Computed values

| Compound | Symmetry | Functional | Result |
|---|---|---|---|
| caesium metaarsenite (CsAsO2) | #46 | r²SCAN+rVV10 | calculated energy gap 3.59 eV |
| CaGa2P2 | #194 | r²SCAN+rVV10 | E_f -0.81 eV atom⁻¹ |